Sr3CoRuO6 (R-3c), niobium dopant on a ruthenium site, 1 out of 4 / HSE06 (remark: doubtful) / computed maximum bandgap in the neighbourhood of the Fermi energy: 0.635 eV / computed E_LUMO − E_HOMO: 0.385 eV